First-principles data

thermal ALD of Ru on Ru(0001) from Ru(dmpd)2, then HI, then H2, doses: 10 Pa for 2 s then 100 Pa for 10 s then 100 Pa for 10 s, with 5 s purges, dmpd: 2,4-dimethylpentadienyl by a mean-field microkinetic model on optB88-vdW//rev-vdW-DF2 (worse than guessing on published processes) (remark: this model missed its lab check; the model has no sink for the precursor's carbon, so any that stays limits growth; self-limited growth, with solid C favoured) → net Ru growth per cycle (200 °C) 0.28 atoms/nm², net Ru growth per cycle (300 °C) 0.71 atoms/nm², net Ru growth per cycle (400 °C) 0.73 atoms/nm²